Compound & Case & Theory & Remark & Result \\
\hline
lutetium-doped ZrO2 in the polar Pca2_1 phase, Lu on 6.25% of cation sites with compensating V_O on 1.56% of O sites & (001) film, 0% epitaxial strain, one Zr30Lu2O63 SQS supercell & DFT-LDA & not checked against measurements & lattice constant a 5.215 Å; lattice constant b 5.026 Å; lattice constant c 5.054 Å \\
Ru adatom on Ru/Si-terminated Pnma Ru2Si(100) & unreconstructed surface, lowest-energy termination & DFT (PBEsol) & the same calculation in r2SCAN missed its lab check on pure metals' adatoms; this ideal face wouldn't be stable in equilibrium & migration barrier (along [010]) 1.60 eV; activation energy of diffusion, formation plus migration (along [010], stoichiometric crystal at 300 °C) 2.22 eV; migration barrier (across [010]) 1.86 eV; activation energy of diffusion, formation plus migration (across [010], stoichiometric crystal at 300 °C) 2.47 eV \\
α-cristobalite SiO2(101) surface with 4.9 single silanol groups per nm² & C atom (in C3H9Al; bonded to 3 H and Al; C-Al 2.03 Å) of the adsorbed product of the step O-SiMe3* + Al2Me6 → O-Al2Me5* + SiMe4 (earlier: SiMe3(NMe2) binds at O-H and loses NMe2 as HNMe2), at a coverage of 0.61/nm² & r2SCAN ΔSCF on r2SCAN+rVV10 geometries & its lab check passed, but had no case like this; the product may have lower forms & core-level C 1s binding energy (from the vacuum level of the adsorbate-free surface, calibrated to one measured line) 289.72 eV \\
TiCl(OH)4(H2O)⁻ (aq) & octahedral structure, 2S + 1 = 1 & B3LYP-D4/C-PCM with 12 explicit outer waters & - & mean bond length from Ti to Cl 2.820 Å; mean bond length from Ti to hydroxide 1.864 Å; mean bond length from Ti to water 2.505 Å; number of hydrogen bonds donated to the outer waters 4; number of hydrogen bonds accepted from the outer waters 8 \\
melt-quenched amorphous InGaZnO4 (quench rate 270 K/ps) & O atom (bonded to 2 In and 1 Ga; 3.34 Å from the defect) at interstitial H (charge -1; as a hydroxyl; nearest metals Zn at 2.4 Å, Ga at 2.4 Å, Ga at 2.5 Å, In at 2.7 Å and Zn at 2.7 Å) & LAK on r2SCAN geometries & such values missed their lab check; a learned potential made the glass; the structure isn't a minimum in HSE06; it may ionize in a larger cell; metals trap two of the electrons, and in HSE06 such forms are almost never as stable as charge +1 & quadrupole coupling C_Q of ¹⁷O 5.24 MHz \\
gaseous Et2S & name: diethyl sulfide & CCSD(T)//ωB97X-D3(BJ) & - & vertical ionization energy 8.51 eV; adiabatic ionization energy 8.38 eV \\
bare W(110) & MoOCl4 adsorbed on a full inhibitor layer of aniline (bound by aniline → C6H6N* + ½ H2; 2.0 per nm²), less one molecule per cell,, 1.48 nm² cell & rev-vdW-DF2//r2SCAN+rVV10 & not checked against measurements & molecular adsorption energy (negative if bound) -6.18 eV \\
isolated neutral He–Cd diatomic system & lowest electronic state found, unrestricted calculation & scalar-relativistic r2SCAN & - & net number of unpaired spins (0.07 Å apart) 2; net number of unpaired spins (0.1 Å apart) 2; net number of unpaired spins (0.125 Å apart) 2; net number of unpaired spins (0.15 Å apart) 2; net number of unpaired spins (0.2 Å apart) 2; net number of unpaired spins (0.25 Å apart) 2 \\
amorphous 3:1:1 indium-gallium-zinc oxide & O atom (bonded to 4 In; 3.57 Å from the defect) at an O vacancy holding one H (charge -1; as H on metal; the missing O was bonded to 3 In and 1 Ga; nearest metals Ga at 1.4 Å, In at 2.0 Å, In at 2.5 Å, In at 3.6 Å and Ga at 3.9 Å) & LAK on r2SCAN geometries & such values missed their lab check; a learned potential made the glass; metals trap two of the electrons, and in HSE06 such forms are almost never as stable as charge +1 & quadrupole coupling C_Q of ¹⁷O -2.14 MHz \\
hydroxylated monoclinic ZrO2(-111), with 4.5 bridging OH per nm² & reaction O-H* + HfCl4 → O-HfCl3* + HCl at a full inhibitor layer of trimethoxy(propyl)silane (bound by Si(nPr)(OMe)3 + H* → SiC5H13O2* + CH4O; 2.3 per nm²), 1.33 nm² cell, gas at 10 Pa & transition-state theory on optB88-vdW//r2SCAN+rVV10 & not checked against measurements; other bonds change too; with estimated vibrations & Arrhenius activation energy of the reaction from the adsorbed state (250 °C) 1.05 eV; log10 of the rate constant of the reaction from the adsorbed state in s⁻¹ (250 °C) 1.2; log10 of the reverse rate constant in s⁻¹ (250 °C) 11.6; log10 of the reaction probability per collision (250 °C) -12.0 \\
amorphous In-Ga-Zn oxide (In:Ga:Zn = 5:1:3) & O atom (neighbours Zn at 1.98 Å (which has 4 O), Zn at 2.02 Å (5 O), In at 2.14 Å (6 O), In at 2.28 Å (5 O); 2.56 Å from the defect) at interstitial H (charge -1; as H on metal; nearest metals In at 1.8 Å, Zn at 1.9 Å, In at 2.7 Å, Zn at 2.8 Å and Zn at 3.6 Å) & r2SCAN meta-GGA & such values missed their lab check; a learned potential made the glass; usually not the lowest form at this charge & quadrupole coupling C_Q of ¹⁷O 1.70 MHz; field-gradient asymmetry η 0.24 \\
aqueous-phase scission of the scandium–nitrogen bond in Sc(OH)2(H2O)-NHSc(OH)2(H2O) (a molecular model for ScN) by the F⁻ ion & 3 additional explicit H₂O, etchant at 1 mol L⁻¹, path starting with binding of the new group at the metal center & LC-ωPBE-D3(BJ)/SMD//B3LYP-D4 & this method missed its lab check; the metal has fewer neighbors than in many solids, so may react far more easily than its film; the metal may hold too few waters; ωB97M-V's barriers on metals are below measured ones; forms with a further bridge, which can be much lower, were left out & Gibbs energy barrier at 25 °C (largest rise from the reactants or any minimum reached first) 45.7 kJ/mol; log10 of the Eyring rate per bond in s⁻¹ (25 °C, 1 mol/L of etchant) 4.8 \\
α-germanium & substitutional ruthenium (Ru_Ge), BTE-RTA at 300 K, neutral defect density of 1e20 cm^-3 & HSE06 (partly with r2SCAN force constants) + T-matrix and Boltzmann transport & the same calculation in r2SCAN missed its lab check; from a small supercell, whose images affect the defect strongly & phonon frequency (below which 50% of the heat is carried) 1.2 THz; phonon mean free path (below which 50% of the heat is carried) 750 nm \\
N(CH3)3 adlayer on the Ru(0001) surface & 1.02 nm² of surface per periodic cell & rev-vdW-DF2 & - & mean adsorption energy per adsorbate (negative if bound) (1.0 per nm²) -1.30 eV; mean adsorption energy per adsorbate (negative if bound) (2.0 per nm²) -1.10 eV; mean adsorption energy per adsorbate (negative if bound) (2.9 per nm²) -0.93 eV \\
gas-phase dissociative electron attachment e⁻ + GaCl(OEt) → Ga(OEt) + Cl⁻ & - & PBE0-D3(BJ)//ωB97X-D3(BJ) & not checked against measurements & thermochemical threshold energy at 0 K -1.28 eV \\
reactant complex of the gas-phase ligand exchange Ni(tmeda)Cl2 + AlH(CH3)2 → NiH(tmeda)Cl + Al(CH3)2Cl & triplet; tmeda: tetramethylethylenediamine & ωB97M-V//ωB97X-D3(BJ) & not checked against measurements & enthalpy at 298 K relative to the separated reactants -87.5 kJ/mol \\